DFT results

* monoclinic Ni2InGe (nickel indium germanide) in P21/m, No. 11, (012) facet: learned potential, on a structure that it relaxed and DFT didn't CO adsorption energy from a machine learning potential (structure relaxed with that potential, not DFT) -1.17 eV
* tetragonal Cd4BeS5 (cadmium beryllium sulfide) in I-4, No. 82: r²SCAN average volume per atom 22.6 Å³/atom
* orthorhombic Y3Cu11 intermetallic in Immm, No. 71: r²SCAN E_form -0.18 eV atom⁻¹
* monoclinic Sr15ZnGe16O48 in Cm, No. 8: r2SCANh calculated energy band gap 2.24 eV
* Sr2LaSbO6 in P21/c, (11-3) surface: r²SCAN E_surf 1.07 J m⁻²
* orthorhombic CuGeAsS in Pmn21, No. 31: HSE06 calculated direct band gap 0.99 eV
* orthorhombic Zr4SiN2 in Cmcm, No. 63: PBEsol B_0 189 GPa
* monoclinic La2Zr2N3 (lanthanum zirconium nitride) in C2/m, No. 12: r²SCAN crystal density 6.73 g/cm³, E_hull (compound itself excluded from the hull) 67 meV atom⁻¹, energy of cohesion 6.30 eV atom⁻¹, density of states at the Fermi level 0.36 per eV per atom
* Mn2Ge3O8 in C2/m, (100) surface: the study of adsorption in HSE06+D4 (starting from r2SCAN's structures) adsorption energy E_ads of OH calculated using HSE06 with the D4 dispersion correction 0.36 eV
* RbCaSb in P4/nmm: r²SCAN E_form of the lowest-energy stoichiometric antisite pair 2.33 eV
* cubic Ca3SbN in Pm-3m, No. 221, (110) facet: r²SCAN (remark: may be polar) E_surf 1.69 J m⁻²
* monoclinic Hf2Ni6Pt intermetallic in C2/m, No. 12: r²SCAN shear modulus G 80 GPa, modulus of elasticity 212 GPa